Computed values

With r2SCAN+D3(BJ), we obtain for K2ThBr6 (#162) (remark: doubtful) a hole mass (harmonic mean over directions) of 2.435 m_e. Calculations on TlPbGaF6 (P3) with TASK yield a hole mass (harmonic mean over directions) of 1.808 m_e. Calculations on Ga2CO (P-4m2) with PBEsol yield a hole mass (harmonic mean over directions) of 0.530 m_e, a shear modulus (Hill average) of 85.69 GPa, a Young's modulus (Hill average) of 216.0 GPa, an elastic constant C11 of 311.4 GPa and an elastic constant C12 of 62.02 GPa. Calculations on SiGe9 (I-4m2) with r2SCAN+rVV10 yield a hole mass (harmonic mean over directions) of 0.083 m_e. With r2SCAN, we obtain for ZnSnSeO6 (#149) (remark: doubtful) a hole mass (harmonic mean over directions) of 3.629 m_e. Calculations on Cd3Hg2Zn3S8 (#156) with optB88-vdW yield a hole mass (harmonic mean over directions) of 0.354 m_e. With rVV10, we obtain for Na2AcYTe3S (Pm) a hole mass (harmonic mean over directions) of 0.441 m_e. Calculations on Sr5Se4Te (#87) with r2SCAN yield a hole mass (harmonic mean over directions) of 0.458 m_e. With N12, we obtain for Mg2CdZnO4 (R-3m) (remark: doubtful) a hole mass (harmonic mean over directions) of 1.171 m_e. Calculations on RbNaCdSnS4 (#82) with SCAN yield a hole mass (harmonic mean over directions) of 0.986 m_e. Calculations on MgGa2O4 (Cmcm) with SG4 (remark: doubtful) yield a hole mass (harmonic mean over directions) of 1.548 m_e. With LDA, we obtain for Ti2Sn2O7 (#12) a hole mass (harmonic mean over directions) of 0.242 m_e.